{"compound": "Si7C", "space_group": "P-4m2", "method": "r2SCAN+D3(BJ)", "calculated electronic band gap [eV]": 0.00}
{"compound": "BaScSi", "space_group": "P4/nmm", "method": "HISS", "calculated electronic band gap [eV]": 0.00}
{"compound": "K2MgGeS4", "space_group": "I-42m", "method": "DFT-PBEsol", "calculated electronic band gap [eV]": 2.78}
{"compound": "GaScIn2N4", "space_group": "Cm", "system": "+2% biaxial strain in the (100) plane, other dimensions held", "method": "MS-B86bl", "calculated electronic band gap [eV]": 0.94}
{"compound": "Y3Ni2CuAl3", "space_group": "P-62m", "method": "HISS", "calculated electronic band gap [eV]": 0.00}
{"compound": "Ba2NbO4", "space_group": "I4/mmm", "method": "SCAN+rVV10", "calculated electronic band gap [eV]": 0.00}
{"compound": "SnGe3", "space_group": "R-3m", "method": "AM05", "calculated electronic band gap [eV]": 0.00}
{"compound": "MoW3", "space_group": "Immm", "system": "-2% biaxial strain in the (010) plane", "method": "HSEsol", "calculated electronic band gap [eV]": 0.00}
{"compound": "Rh3Al", "space_group": "I4/mmm", "system": "keeping the Ag3Al lattice", "method": "rev-vdW-DF2", "calculated electronic band gap [eV]": 0.00}
{"compound": "NiAuSn", "space_group": "I4/mmm", "system": "-1.5% axial strain in the [100] direction", "method": "HISS+SOC", "calculated electronic band gap [eV]": 0.00}
{"compound": "Zr2N2O", "space_group": "I4/mmm", "system": "biaxially strained by +1.6% in the (001) plane, cell otherwise fixed", "method": "hybrid DFT (HSE06)", "calculated electronic band gap [eV]": 2.56}
{"compound": "Al2CO", "space_group": "R-3m", "method": "DFT (LDA)", "calculated electronic band gap [eV]": 0.68}
{"compound": "VReS3Se", "space_group": "P3m1", "method": "DFT (LDA)", "calculated electronic band gap [eV]": 0.00}
{"compound": "HgSb2Se2Cl2", "space_group": "C2/m", "system": "under biaxial strain of +1.6% in the (001) plane", "method": "hybrid DFT (HSE06)", "calculated electronic band gap [eV]": 1.31}
{"compound": "GeSb", "space_group": "Fm-3m", "system": "on the lattice of AuSb", "method": "hybrid DFT (HSE06)", "calculated electronic band gap [eV]": 0.00}
{"compound": "Li3VTe4", "space_group": "P-43m", "method": "HISS", "calculated electronic band gap [eV]": 2.26}
{"compound": "CoGe4", "space_group": "Ccce", "method": "hybrid DFT (HSE06)", "calculated electronic band gap [eV]": 0.00}
{"compound": "Ga3AlN4", "space_group": "P-43m", "system": "under biaxial strain of +2.4% in the (001) plane", "method": "revTPSS", "calculated electronic band gap [eV]": 1.95, "observed": "Al0.25Ga0.75N (alloy): optical gap 4.2 eV (film, nanostructure, 10 K, approximate absorption edge, waveguide layer in GaN quantum dot heterostructure, photoluminescence excitation)"}
{"compound": "Hf2Cr3Mn", "space_group": "R-3m", "system": "+2.4% axial strain in the [11-20] direction", "method": "hybrid DFT (HSE06)", "calculated electronic band gap [eV]": 0.00}
{"compound": "thortveitite-type scandium disilicate", "system": "under biaxial strain of -1.5% in the (100) plane", "method": "hybrid DFT (HSE06)", "calculated electronic band gap [eV]": 6.44}
{"compound": "La2CdO2", "space_group": "I4/mmm", "system": "keeping the La2ZnO2 lattice", "method": "hybrid DFT (HSE06)", "calculated electronic band gap [eV]": 0.00}
{"compound": "TaNi6Ga", "space_group": "P-6m2", "method": "DFT-PBEsol", "calculated electronic band gap [eV]": 0.00}
{"compound": "CoSnCl5F", "space_group": "P1", "method": "PBEsol+DMFT", "calculated electronic band gap [eV]": 1.84}
{"compound": "YTlSSe", "space_group": "P-6m2", "method": "LDA (VWN)", "calculated electronic band gap [eV]": 1.18}
{"compound": "NaCuAl2O4", "space_group": "R-3m", "system": "SL with (m, n) = (1, 1)", "method": "CAM-B3LYP", "calculated electronic band gap [eV]": 6.97}
{"compound": "YAlF6", "space_group": "Fm-3m", "system": "under biaxial strain of -1.5% in the (001) plane", "method": "HISS", "calculated electronic band gap [eV]": 10.76}
{"compound": "KNaNb2O6", "space_group": "Pm", "system": "-2.25% biaxial strain in the (001) plane", "method": "r2SCAN+D3(BJ)", "calculated electronic band gap [eV]": 2.33}
{"compound": "Y2ScRh3Ni3In3", "space_group": "Imm2", "system": "biaxially strained by +1% in the (010) plane, cell otherwise fixed", "method": "HSE12s", "calculated electronic band gap [eV]": 0.00}
{"compound": "Pb2Mg2S3Se", "space_group": "R-3m", "method": "hybrid DFT (HSE06)", "calculated electronic band gap [eV]": 0.84}
{"compound": "NbPt2S3Se3", "space_group": "Cm", "method": "r2SCAN+D3(BJ)", "calculated electronic band gap [eV]": 0.00}
{"compound": "HgZn3S2Se2", "space_group": "Cmm2", "method": "hybrid DFT (HSE06)", "calculated electronic band gap [eV]": 1.81}
{"compound": "MgZn4STe4", "space_group": "I-4", "method": "PBE0-1/3", "calculated electronic band gap [eV]": 3.62}